Simulation summary

When Al3GaS4Se2 in Cm (on the lattice of Al3InS4Se2) is calculated with SevenNet-0 (machine-learned potential) (remark: without LO-TO splitting), the highest zone-center phonon frequency is 427 cm-1.
When ZrWB4 in Immm is calculated with PBEsol, the bulk modulus is 295 GPa.
When TiVI6 in P-31m is calculated with r²SCAN+D3(BJ) (remark: not the ground state), the lowest optical phonon at the zone centre (negative if imaginary) is -88.48 cm⁻¹.
We ran HSE06 on HfPd2Ag in I4/mmm (on the lattice of HfPd2Cu) and found that its calculated band gap is 0.00 eV.
We ran rVV10 on HfZrTiSe6 in P312 (remark: doubtful: the gap is so narrow that the bands may be crossed or inverted) and found that its calculated smallest direct gap is 0.583 eV.
We ran MGGAC on Li3NbSe3Te in R3m and found that its mean electron effective mass is 1.74 m_e.
When CuAlSeTe in Cc is calculated with SG4, the hole mass (harmonic mean over directions) is 0.260 m_e.
We ran vdW-DF3-opt2 on La2Ni2SiAs in P-6m2 and found that its volume is 20.4 Å³/atom.